[r2SCAN+rVV10] a shorted capacitor of tetragonal (P4mm) PbTiO3 (001) between Pt(001) electrodes, 17 cation planes thick, ending in PbO, fcc Pt strained to fit the film, single domain, with Ba in place of all the outermost cations at its top interface, polarized away from the top interface, at the interface that the polarization points away from (remark: not checked against measurements; an interface reacted): areal number density of film O to electrode Pt contacts = 6.6 per nm², d_min(O_film–Pt_electrode) = 1.97 angstrom, average O(film)–Pt(electrode) bond length = 1.97 angstrom, areal number density of film Ba to electrode Pt contacts = 33.2 per nm², d_min(Ba_film–Pt_electrode) = 3.10 angstrom, average Ba(film)–Pt(electrode) bond length = 3.71 angstrom